Computed values

At the diffusion Monte Carlo on cohesion (with LDA's fixed nodes) level, SrC2-II in C2/c, No. 15 shows an atomisation energy per atom calculated with diffusion QMC of 5.82 eV atom⁻¹.
At the diffusion Monte Carlo on cohesion (with LDA's fixed nodes) level, Mg4TeSe3 in R3m, No. 160 shows an atomisation energy per atom calculated with diffusion QMC of 3.46 eV atom⁻¹.
According to diffusion Monte Carlo on cohesion (with LDA's fixed nodes), AlPSe4 in I-4, No. 82 has an atomisation energy per atom calculated with diffusion QMC of 3.37 eV atom⁻¹.
According to diffusion Monte Carlo on cohesion (with LDA's fixed nodes), SiB2CS2 in P3m1 has an atomisation energy per atom calculated with diffusion QMC of 5.51 eV atom⁻¹.